Simulation summary

a free-standing (001) film of 6 cation layers cut from antipolar orthorhombic (Pbca) Hf0.5Zr0.5O2 (indexed on a 10.0 × 5.2 × 5.1 Å cell, Hf and Zr in alternate planes, bare, doped with 1 Si for Hf per 53 Å² cell, dopants in the second cation layer) was studied in one-shot HSE06 on r2SCAN+rVV10 orbitals and geometries (remark: not checked against measurements), where its ΔE_sol (reactant α-cristobalite, product m-HfO₂) equals 0.795 eV per Si.
Within LDA on r2SCAN+rVV10 geometries, a self-supporting (101)-cut sheet of tetragonal anatase (I41/amd) TiO₂ made up of 6 layers of cations (p(2×1), clean surfaces, 1 Si on Ti sites per 39 Å², dopants in the central layers) (remark: not checked against measurements) is found to have a solution energy (taking up α-cristobalite and giving off rutile TiO2) of 0.596 eV per Si and an absolute value of the change in the vacuum potential jump on dopant incorporation of 0.02 eV.
Within r2SCAN on r2SCAN+rVV10 geometries, an m-HfO₂ (1̄11) slab in vacuum (P21/c, 6 cation layers) (with 2 H2O taken up on each face, doped with 1 Si for Hf per 44 Å² cell, dopants in the second cation layer) (remark: not checked against measurements) is found to have a ΔE_sol (reactant α-cristobalite, product m-HfO₂) of 1.928 eV per Si.